First-principles data

The Ge_Y–F_O center in cubic yttria (-2 charge state, on the yttrium site with 6 oxygen neighbors between 2.25 and 2.33 Å) was studied in r²SCAN (remark: such values missed their lab check, which had only other elements), where its initial-state Y 3d core-level shift (CLS, binding-energy scale) from pristine bulk for one atom in the shell 4.5 Å from the defect center, higher in value of the shell's 2 site classes equals -0.65 eV and its Y 3d binding energy shift relative to defect-free bulk in the initial-state approximation (single atom 5.8 Å from the defect centre) equals -0.62 eV.